Computed values

VTiAgO5 (P2_1/c)
functional: r2SCAN+rVV10
volume: 12.9 A^3/atom

PtOF2 (P21/c)
functional: r2SCAN+rVV10
magnetization M: 0.00 μB/atom